Simulation summary

With r2SCAN, we obtain for an In atom (bonded to 4 O and 1 H; to 4 O without the defect; 1.99 Å from the defect) at interstitial H (charge -1; as H on metal; nearest metals In at 1.8 Å, In at 2.0 Å, In at 2.8 Å, In at 3.2 Å and In at 3.3 Å) in amorphous In2O3 (remark: not checked against measurements; a learned potential made the glass; usually not the lowest form at this charge; without the cell's charged background, about 0.2 eV higher per unit of positive charge; with the core hole its sign may differ) an In 1s BE shift (initial state only) vs. mean In BE of the defect-free film of 0.25 eV and a ΔEB(In 1s, initial state) with respect to the same site in the defect-free cell of -0.11 eV.
Calculations on an In atom (bonded to 5 O; 3.69 Å from the defect) at interstitial H (charge +1; as a hydroxyl; nearest metals Zn at 2.5 Å, Zn at 2.6 Å, In at 2.7 Å, Zn at 2.9 Å and Zn at 3.0 Å) in melt-quenched amorphous InGaZnO4 (quench rate 3 K/ps) with r2SCAN (remark: not checked against measurements; a learned potential made the glass; without the cell's charged background, about 0.2 eV higher per unit of positive charge; with the core hole its sign may differ) yield an In 1s BE shift (initial state only) vs. mean In BE of the defect-free film of 0.08 eV and a ΔEB(In 1s, initial state) with respect to the same site in the defect-free cell of 0.08 eV.
Calculations on an In atom (bonded to 6 O; 3.01 Å from the defect) at interstitial H (charge +1; as a hydroxyl; nearest metals Zn at 2.3 Å, In at 2.4 Å, In at 2.5 Å, Zn at 2.6 Å and In at 3.0 Å) in In-Ga-Zn oxide (amorphous, 5:1:6 metal atomic ratio) with r2SCAN (remark: not checked against measurements; a learned potential made the glass; without the cell's charged background, about 0.2 eV higher per unit of positive charge; with the core hole its sign may differ) yield an In 1s BE shift (initial state only) vs. mean In BE of the defect-free film of 0.00 eV and a ΔEB(In 1s, initial state) with respect to the same site in the defect-free cell of 0.05 eV.
Calculations on an In atom (bonded to 5 O; 3.73 Å from the defect) at an O vacancy holding one H (charge -1; as H on metal; the missing O was bonded to 4 In; nearest metals In at 1.7 Å, In at 1.9 Å, In at 2.2 Å, In at 3.1 Å and In at 3.7 Å) in In-Ga-Zn oxide (amorphous, 10:1:1 metal atomic ratio) with r2SCAN (remark: not checked against measurements; a learned potential made the glass; it may ionize in a larger cell; metals trap two of the electrons, and in HSE06 such forms are almost never as stable as charge +1; without the cell's charged background, about 0.2 eV higher per unit of positive charge; with the core hole its sign may differ) yield an In 1s BE shift (initial state only) vs. mean In BE of the defect-free film of -0.08 eV and a ΔEB(In 1s, initial state) with respect to the same site in the defect-free cell of -0.01 eV.
Calculations on an In atom (bonded to 5 O; to 6 O without the defect; 2.55 Å from the defect) at an O vacancy holding one H (charge +1; as H on metal; the missing O was bonded to 1 In, 1 Ga and 1 Zn; nearest metals Ga at 1.9 Å, Zn at 2.3 Å, In at 2.6 Å, Zn at 3.0 Å and In at 3.5 Å) in In-Ga-Zn oxide (amorphous, 4:2:3 metal atomic ratio) with r2SCAN (remark: not checked against measurements; a learned potential made the glass; without the cell's charged background, about 0.2 eV higher per unit of positive charge; with the core hole its sign may differ) yield an In 1s BE shift (initial state only) vs. mean In BE of the defect-free film of 0.60 eV and a ΔEB(In 1s, initial state) with respect to the same site in the defect-free cell of 0.38 eV.
Calculations on an In atom (bonded to 5 O; 3.20 Å from the defect) at interstitial H (charge -1; as a hydroxyl; nearest metals In at 2.4 Å, In at 2.5 Å, Ga at 2.6 Å, Zn at 2.7 Å and Zn at 2.8 Å) in In-Ga-Zn oxide (amorphous, 3:1:2 metal atomic ratio) with r2SCAN (remark: not checked against measurements; a learned potential made the glass; metals trap two of the electrons, and in HSE06 such forms are almost never as stable as charge +1; without the cell's charged background, about 0.2 eV higher per unit of positive charge; with the core hole its sign may differ) yield an In 1s BE shift (initial state only) vs. mean In BE of the defect-free film of 0.43 eV and a ΔEB(In 1s, initial state) with respect to the same site in the defect-free cell of 0.04 eV.
Calculations on an In atom (bonded to 5 O and 1 H; to 5 O without the defect; 1.90 Å from the defect) at interstitial H (charge -1; as H on metal; nearest metals Zn at 1.7 Å, In at 1.9 Å, In at 2.9 Å, Zn at 3.1 Å and In at 3.5 Å) in In-Ga-Zn oxide (amorphous, 5:1:3 metal atomic ratio) with r2SCAN (remark: not checked against measurements; a learned potential made the glass; usually not the lowest form at this charge; includes a lasting rearrangement of the glass; without the cell's charged background, about 0.2 eV higher per unit of positive charge; with the core hole its sign may differ) yield an In 1s BE shift (initial state only) vs. mean In BE of the defect-free film of 0.31 eV and a ΔEB(In 1s, initial state) with respect to the same site in the defect-free cell of 0.63 eV.
With r2SCAN, we obtain for an In atom (bonded to 5 O; 3.52 Å from the defect) at interstitial H (charge +1; as a hydroxyl; nearest metals Ga at 2.4 Å, Zn at 2.5 Å, Ga at 2.5 Å, Ga at 2.8 Å and In at 2.9 Å) in amorphous In-Ga-Zn oxide (In:Ga:Zn = 2:2:1) (remark: not checked against measurements; a learned potential made the glass; includes a lasting rearrangement of the glass; without the cell's charged background, about 0.2 eV higher per unit of positive charge; with the core hole its sign may differ) an In 1s BE shift (initial state only) vs. mean In BE of the defect-free film of 0.19 eV and a ΔEB(In 1s, initial state) with respect to the same site in the defect-free cell of -0.19 eV.
With r2SCAN, we obtain for an In atom (bonded to 6 O; to 5 O without the defect; 2.82 Å from the defect) at interstitial H (charge -1; as a hydroxyl; nearest metals In at 2.6 Å, In at 2.8 Å, In at 2.8 Å, In at 2.9 Å and Ga at 3.0 Å) in non-crystalline In-Ga oxide of metal composition In:Ga = 3:1 (remark: not checked against measurements; a learned potential made the glass; the structure isn't a minimum in HSE06; it may ionize in a larger cell; metals trap two of the electrons, and in HSE06 such forms are almost never as stable as charge +1; includes a lasting rearrangement of the glass; without the cell's charged background, about 0.2 eV higher per unit of positive charge; with the core hole its sign may differ) an In 1s BE shift (initial state only) vs. mean In BE of the defect-free film of -0.43 eV and a ΔEB(In 1s, initial state) with respect to the same site in the defect-free cell of -0.53 eV.
Calculations on an In atom (neighbours O at 2.07, 2.08, 2.19, 2.20 and 2.24 Å; nearest metal Ga at 3.28 Å; 2.59 Å from the defect) at an O vacancy (charge +2; the missing O was bonded to 2 In and 1 Ga; nearest metals Ga at 1.8 Å, In at 2.5 Å, In at 2.6 Å, In at 2.9 Å and In at 3.4 Å) in non-crystalline In-Ga oxide of metal composition In:Ga = 2:1 with r2SCAN (remark: not checked against measurements; a learned potential made the glass; includes a lasting rearrangement of the glass; without the cell's charged background, about 0.2 eV higher per unit of positive charge; with the core hole its sign may differ) yield an In 1s BE shift (initial state only) vs. mean In BE of the defect-free film of 0.50 eV and a ΔEB(In 1s, initial state) with respect to the same site in the defect-free cell of 0.53 eV.
Calculations on an In atom (with a share of the trapped electrons; neighbours O at 2.10, 2.16, 2.23 and 2.34 Å; nearest metal In at 2.74 Å; 4.59 Å from the defect) at interstitial H (charge -1; as a hydroxyl; nearest metals Ga at 2.5 Å, In at 2.6 Å, In at 2.7 Å, Ga at 2.8 Å and In at 3.1 Å) in In-Ga-Zn oxide (amorphous, 4:1:1 metal atomic ratio) with r2SCAN (remark: not checked against measurements; a learned potential made the glass; metals trap two of the electrons, and in HSE06 such forms are almost never as stable as charge +1; includes a lasting rearrangement of the glass; without the cell's charged background, about 0.2 eV higher per unit of positive charge; with the core hole its sign may differ) yield an In 1s BE shift (initial state only) vs. mean In BE of the defect-free film of 0.27 eV and a ΔEB(In 1s, initial state) with respect to the same site in the defect-free cell of -0.02 eV.
With r2SCAN, we obtain for an In atom (bonded to 5 O; 3.74 Å from the defect) at an O vacancy (charge 0; the missing O was bonded to 2 Ga and 1 Zn; nearest metals Ga at 1.4 Å, Ga at 1.5 Å, Zn at 2.1 Å, Ga at 2.8 Å and Ga at 3.7 Å) in In-Ga-Zn oxide (amorphous, 2:1:1 metal atomic ratio) (remark: not checked against measurements; a learned potential made the glass; with the core hole its sign may differ) an In 1s BE shift (initial state only) vs. mean In BE of the defect-free film of -0.09 eV and a ΔEB(In 1s, initial state) with respect to the same site in the defect-free cell of 0.20 eV.
With r2SCAN, we obtain for an In atom (bonded to 5 O; 3.55 Å from the defect) at interstitial H (charge -1; as H on metal; nearest metals Ga at 1.6 Å, Ga at 2.1 Å, Ga at 3.1 Å, In at 3.2 Å and In at 3.2 Å) in In-Ga-Zn oxide (amorphous, 3:1:1 metal atomic ratio) (remark: not checked against measurements; a learned potential made the glass; usually not the lowest form at this charge; without the cell's charged background, about 0.2 eV higher per unit of positive charge; with the core hole its sign may differ) an In 1s BE shift (initial state only) vs. mean In BE of the defect-free film of 0.02 eV and a ΔEB(In 1s, initial state) with respect to the same site in the defect-free cell of -0.07 eV.
Calculations on an In atom (neighbours O at 2.04, 2.07, 2.12, 2.15 and 2.18 Å; nearest metal In at 3.14 Å; 2.37 Å from the defect) at an O vacancy (charge +2; the missing O was bonded to 2 In and 1 Ga; nearest metals In at 2.4 Å, Ga at 2.6 Å, Ga at 2.8 Å, In at 3.0 Å and Ga at 3.2 Å) in In-Ga-Zn oxide (amorphous, 1:2:1 metal atomic ratio) with r2SCAN (remark: not checked against measurements; a learned potential made the glass; without the cell's charged background, about 0.2 eV higher per unit of positive charge; with the core hole its sign may differ) yield an In 1s BE shift (initial state only) vs. mean In BE of the defect-free film of -0.07 eV and a ΔEB(In 1s, initial state) with respect to the same site in the defect-free cell of 0.39 eV.
With r2SCAN, we obtain for an In atom (neighbours O at 2.16, 2.17, 2.17 and 2.23 Å; H at 1.76 Å; nearest metal Zn at 3.05 Å; 1.76 Å from the defect) at an O vacancy holding two H (charge +2; as one H on metal and a hydroxyl; the missing O was bonded to 3 In; nearest metals In at 2.1 Å, In at 2.2 Å, In at 2.9 Å, Zn at 3.5 Å and In at 3.6 Å) in non-crystalline In-Zn oxide of metal composition In:Zn = 1:5 (remark: not checked against measurements; a learned potential made the glass; without the cell's charged background, about 0.2 eV higher per unit of positive charge; with the core hole its sign may differ) an In 1s BE shift (initial state only) vs. mean In BE of the defect-free film of 0.25 eV and a ΔEB(In 1s, initial state) with respect to the same site in the defect-free cell of -0.01 eV.
Calculations on an In atom (bonded to 5 O; 3.81 Å from the defect) at an O vacancy (charge 0; the missing O was bonded to 1 In, 1 Ga and 1 Zn; nearest metals Ga at 1.4 Å, In at 1.8 Å, Zn at 2.4 Å, Zn at 3.2 Å and Zn at 3.3 Å) in amorphous In-Ga-Zn oxide (In:Ga:Zn = 1:1:2) with r2SCAN (remark: not checked against measurements; a learned potential made the glass; with the core hole its sign may differ) yield an In 1s BE shift (initial state only) vs. mean In BE of the defect-free film of 0.20 eV and a ΔEB(In 1s, initial state) with respect to the same site in the defect-free cell of 0.10 eV.
With r2SCAN, we obtain for an In atom (bonded to 5 O; to 6 O without the defect; 2.58 Å from the defect) at an O vacancy (charge +2; the missing O was bonded to 3 In and 1 Ga; nearest metals In at 2.2 Å, Ga at 2.3 Å, In at 2.5 Å, In at 2.6 Å and Ga at 3.8 Å) in amorphous In-Ga oxide (In:Ga = 1:1) (remark: not checked against measurements; a learned potential made the glass; without the cell's charged background, about 0.2 eV higher per unit of positive charge; with the core hole its sign may differ) an In 1s BE shift (initial state only) vs. mean In BE of the defect-free film of 0.61 eV and a ΔEB(In 1s, initial state) with respect to the same site in the defect-free cell of 0.45 eV.
With r2SCAN, we obtain for an In atom (bonded to 6 O; 3.57 Å from the defect) at interstitial H (charge -1; as H on metal; nearest metals Ga at 1.6 Å, Zn at 2.0 Å, Zn at 2.1 Å, Zn at 3.2 Å and Zn at 3.3 Å) in amorphous In-Ga-Zn oxide (In:Ga:Zn = 1:3:6) (remark: not checked against measurements; a learned potential made the glass; usually not the lowest form at this charge; without the cell's charged background, about 0.2 eV higher per unit of positive charge; with the core hole its sign may differ) an In 1s BE shift (initial state only) vs. mean In BE of the defect-free film of -0.21 eV and a ΔEB(In 1s, initial state) with respect to the same site in the defect-free cell of -0.42 eV.
Calculations on an In atom (bonded to 6 O; 3.80 Å from the defect) at an O vacancy (charge 0; the missing O was bonded to 4 In; nearest metals In at 1.7 Å, In at 1.8 Å, In at 2.5 Å, Zn at 2.9 Å and In at 2.9 Å) in amorphous In-Zn oxide (In:Zn = 1:2) with r2SCAN (remark: not checked against measurements; a learned potential made the glass; includes a lasting rearrangement of the glass; with the core hole its sign may differ) yield an In 1s BE shift (initial state only) vs. mean In BE of the defect-free film of 0.12 eV and a ΔEB(In 1s, initial state) with respect to the same site in the defect-free cell of 0.18 eV.
With r2SCAN, we obtain for an In atom (bonded to 5 O; 3.95 Å from the defect) at an O vacancy holding one H (charge -1; as H on metal; the missing O was bonded to 3 Ga; nearest metals Ga at 2.1 Å, Ga at 2.2 Å, Ga at 2.3 Å, Ga at 3.1 Å and Ga at 3.7 Å) in non-crystalline In-Ga oxide of metal composition In:Ga = 1:5 (remark: not checked against measurements; a learned potential made the glass; metals trap two of the electrons, and in HSE06 such forms are almost never as stable as charge +1; includes a lasting rearrangement of the glass; without the cell's charged background, about 0.2 eV higher per unit of positive charge; with the core hole its sign may differ) an In 1s BE shift (initial state only) vs. mean In BE of the defect-free film of 0.13 eV and a ΔEB(In 1s, initial state) with respect to the same site in the defect-free cell of 0.13 eV.
Calculations on an In atom (neighbours O at 2.10, 2.14, 2.15 and 2.29 Å; H at 1.85 Å; nearest metal Ga at 3.08 Å; 1.85 Å from the defect) at an O vacancy holding one H (charge +1; as H on metal; the missing O was bonded to 2 In and 2 Ga; nearest metals Ga at 1.8 Å, Ga at 2.2 Å, In at 2.3 Å, In at 2.7 Å and Ga at 3.5 Å) in non-crystalline In-Ga oxide of metal composition In:Ga = 1:2 with r2SCAN (remark: not checked against measurements; a learned potential made the glass; includes a lasting rearrangement of the glass; without the cell's charged background, about 0.2 eV higher per unit of positive charge; with the core hole its sign may differ) yield an In 1s BE shift (initial state only) vs. mean In BE of the defect-free film of 0.30 eV and a ΔEB(In 1s, initial state) with respect to the same site in the defect-free cell of 0.05 eV.
Calculations on an In atom (with a share of the trapped electrons; neighbours O at 2.22, 2.33 and 2.38 Å; nearest metal Zn at 3.20 Å; 1.74 Å from the defect) at an O vacancy (charge 0; the missing O was bonded to 2 In and 1 Zn; nearest metals In at 1.7 Å, Zn at 2.0 Å, In at 2.2 Å, In at 3.1 Å and Zn at 3.8 Å) in non-crystalline In-Zn oxide of metal composition In:Zn = 1:1 with r2SCAN (remark: not checked against measurements; a learned potential made the glass; with the core hole its sign may differ) yield an In 1s BE shift (initial state only) vs. mean In BE of the defect-free film of 0.51 eV and a ΔEB(In 1s, initial state) with respect to the same site in the defect-free cell of 0.19 eV.
With r2SCAN, we obtain for an In atom (bonded to 5 O; 2.99 Å from the defect) at an O vacancy holding one H (charge +1; as H on metal; the missing O was bonded to 4 In; nearest metals In at 2.1 Å, In at 2.2 Å, In at 2.6 Å, In at 3.0 Å and In at 3.5 Å) in non-crystalline In-Zn oxide of metal composition In:Zn = 2:1 (remark: not checked against measurements; a learned potential made the glass; without the cell's charged background, about 0.2 eV higher per unit of positive charge; with the core hole its sign may differ) an In 1s BE shift (initial state only) vs. mean In BE of the defect-free film of -0.08 eV and a ΔEB(In 1s, initial state) with respect to the same site in the defect-free cell of 0.18 eV.